Simulation summary

| formula | case | functional | remark | result |
|---|---|---|---|---|
| initially bare WO3(001) (monoclinic phase) + 2.8 HCl/nm² adsorbed | 1.08 nm² slab cell | r2SCAN+rVV10 | - | mean Bader charge of added H bonded to 1 O 0.63 e; ⟨d(H–O)⟩ for added H bonded to 1 O 0.987 Å |
| initially clean Ru(10-10) after adsorption of 13.1 F atoms per nm² | 0.92 nm² slab cell | r2SCAN+rVV10 | r2SCAN+rVV10's magnetism here may be an artefact | mean Bader charge of added F bonded to 2 Ru -0.60 e; ⟨d(F–Ru)⟩ for added F bonded to 2 Ru 2.076 Å |
| initially pristine α-MoO3(010) with HCl adsorbed at 5.4 nm⁻² | 1.29 nm² slab cell | r2SCAN+rVV10 | a rebuilt layer, which a real surface needn't reach; the slab may be too thin | mean Bader charge of added Cl bonded to 1 Mo -0.45 e; ⟨d(Cl–Mo)⟩ for added Cl bonded to 1 Mo 2.268 Å |
| initially bare 4H-SiC(11-20) after adsorption of 0.9 S per nm² | 1.07 nm² slab cell | r2SCAN+rVV10 | - | mean Bader charge of added S bonded to 1 C and 1 Si -0.48 e; avg. S–Si bond length, added S coordinated by 1 C and 1 Si atoms 2.391 Å; average S–C bond distance of added S atoms bonded to 1 C and 1 Si 1.829 Å |
| AlN(0001) with a 3:4 F:top-layer Al ratio, after substitution of 3.0 N nm⁻² by 3 F apiece | 1.00 nm² slab cell | r2SCAN+rVV10 | a rebuilt layer, which a real surface needn't reach; the polar slab has an unscreened field | mean QTAIM charge of added fluorine bonded to 2 neighbouring Al, with at least one such neighbour more than 0.6 Å above it -0.92 e; average F-Al bond length for added F bonded to 2 Al (at least one of them more than 0.6 Å above the F) 1.842 Å |